{"compound": "copper", "space_group": "Fm-3m, cubic", "system": "substitutional silver atom (Ag(Cu))", "method": "PBEsol + defect scattering theory", "specific residual resistivity (dilute limit) [μΩ cm per at.%]": 0.104}
{"compound": "gaseous Ir(CH3O)F5", "method": "ωB97M-V//ωB97X-D3(BJ)", "ground-state spin multiplicity": 4}
{"compound": "dried a-SiO2 substrate with strained Si exposed at the surface and free OH at 1.4 groups/nm²", "system": "reaction Si3H8 → SiH(SiH3)2* + H* (opening one of the surface's Si-O bonds), surface cell area 1.45 nm², p = 10 Pa", "method": "transition-state theory on HSE06-D3(BJ)//r²SCAN+rVV10", "remark": "r2SCAN+rVV10 missed its lab check on sticking probabilities; one patch of a glass that a learned potential made; the product can fall back, so it assumes a further step that takes 1 s; the slab has a lower form", "log10 of the net turnover frequency in s⁻¹ at 150 °C, neglecting competing reactions": 0.4, "log10 of the net turnover frequency in s⁻¹ at 250 °C, neglecting competing reactions": 0.1, "log10 of the net turnover frequency in s⁻¹ at 350 °C, neglecting competing reactions": -0.2, "log10 of the net turnover frequency in s⁻¹ at 450 °C, neglecting competing reactions": -1.0}
{"compound": "pristine CoSi2(111) terminated by a complete Si–Co–Si triple layer", "system": "surface Co atom (bonded to 7 Si, and to Cl of the adsorbate; 0.5 Å below the adsorbate-free surface's top heavy atom) beside reacted SiHCl3 (split into Cl2Si (on Co and Si), H (on Si) and Cl (on Co and Si)), adsorbate coverage of 0.91 per nm²", "method": "RPBE ΔSCF on r²SCAN+rVV10 geometries", "remark": "its lab check passed, but had no case like this; other products may be lower", "E_B(Co 2p3/2) − E_B(substrate Co 2p3/2) [eV]": -0.30}
{"compound": "ZnEt2 adsorbed on amorphous Al2O3 with 7.2 OH per nm²", "system": "adsorbed as the whole molecule, 0.45 per square nanometre", "method": "r²SCAN+rVV10", "remark": "one small patch, and a learned potential made the glass; the surface is metastable, as it has a lower form; at best metastable, as a reacted form is lower in r2SCAN+rVV10", "slab deformation energy [eV]": 0.15, "deformation energy of the adsorbate [eV]": 0.15, "adsorbate-slab interaction energy, excluding deformation energies [eV]": -1.40, "dispersion component of the adsorption energy from the nonlocal correlation functional [eV]": -0.48}
{"compound": "N_O in a-InGaZnO4 (cooling rate 270 K/ps)", "system": "Fermi level at E_c, reference states 1/2 N2 and 1/2 O2, first shell of the O site before defect formation: Ga 1.84 Å, Zn 2.05 Å, In 2.14 Å, Zn 2.18 Å", "method": "DD-PBE0", "remark": "a learned potential made the glass; not checked against measurements, and a related check on crystals missed; a single hole may be bound too weakly; one site in one model", "formation energy in charge state 0 [eV]": 4.96}
{"compound": "AlZr3N", "space_group": "Cmcm, orthorhombic", "system": "r²SCAN geometry, a < c < b setting", "method": "r²SCAN + spin-orbit coupling + Boltzmann transport with a constant mean free path", "remark": "the same calculation in r2SCAN missed its lab check; so anisotropic that a polycrystal's value can lie far from the mean", "ordinary Hall coefficient for B ∥ a and ω_cτ ≪ 1 at 295 K (R_H < 0 for electrons) [×10⁻¹⁰ m³/C]": 13.7, "ordinary R_H at 295 K (H ∥ b, low-field limit, negative if electron-like) [×10⁻¹⁰ m³/C]": 1.23, "low-field ordinary R_H (295 K, H ∥ c) [×10⁻¹⁰ m³/C]": -1.76, "ordinary ⟨R_H⟩ (295 K, B → 0, orientation average) [×10⁻¹⁰ m³/C]": 4.38}
{"compound": "aqueous cleavage of the Si-O bond of Si(OH)2-O in the ring Si(OH)2O(SiH2O)3 (a cluster model of SiO2) by HF", "system": "1 M etchant, 3 more waters treated explicitly, associative channel", "method": "PBE0-D3(BJ)/SMD//B3LYP-D4", "remark": "this method missed its lab check", "Gibbs free energy barrier at 25 °C (largest rise from the reactants or any preceding minimum) [kJ mol⁻¹]": 58.0, "common logarithm of the transition-state theory (TST) rate per bond per second in 1 molar etchant at 25 °C": 2.6}
{"compound": "Si-decorated Σ11 (113)[1-10] STGB of FCC Rh", "system": "solute in place of Rh, solute density per area 1.19 nm⁻²", "method": "r²SCAN + Landauer transport", "remark": "this method missed its lab check on pure metals' clean boundaries; may not be converged", "Δγ_GB (specific resistance change from the clean GB) [fΩ m²]": 0.055, "Sharvin-corrected specific resistance [fΩ m²]": 0.249, "⟨R⟩, average electron reflection probability [%]": 37.0, "areal Landauer conductance [×10¹⁵ S/m²]": 1.487}
{"compound": "bare Ge(100), with buckled dimers (p(2×2))", "system": "N atom (in C9H24HfN3; bonded to 2 C and Hf, and to Ge of the surface; one of 2 alike) of the adsorbed product of the step Hf(NEtMe)4 → Hf(NEtMe)3* + NEtMe*, coverage 0.78 per nm²", "method": "r²SCAN ΔSCF on r²SCAN+rVV10 geometries", "remark": "its lab check passed, but had no case like this; the product may have lower forms", "N 1s BE (vs. E_vac of the adsorbate-free surface, one-point calibration to experiment) [eV]": 403.64}
{"compound": "Pt3Ge", "space_group": "I4/mcm", "system": "r2SCAN structure", "method": "HSE06 + Boltzmann transport with a constant relaxation time", "remark": "the same calculation in r2SCAN missed its lab check on Hall coefficients for a constant mean free path; the lattice has imaginary phonons at 295 K in one or more functionals", "ordinary Hall coefficient for B ∥ a and ω_cτ ≪ 1 at 295 K (R_H < 0 for electrons) [×10⁻¹⁰ m³/C]": 10.3, "low-field ordinary R_H (295 K, H ∥ c) [×10⁻¹⁰ m³/C]": -48.8, "ordinary ⟨R_H⟩ (295 K, B → 0, orientation average) [×10⁻¹⁰ m³/C]": -9.37}
{"compound": "bilayer of WSSe (Se-W-S from the bottom) on MoSe2 sliding from AbA BcB to AbA CaC stacking", "system": "anion positions in capital letters, lowest plane first, strained to remove the lattice mismatch", "method": "optB86b-vdW", "remark": "not checked against measurements", "a [angstrom]": 3.259, "Δ(V_vac,top − V_vac,bottom) [mV]": 88.3, "switchable 2D polarization (half the absolute change in out-of-plane dipole moment per unit area) [pC/m]": 0.391}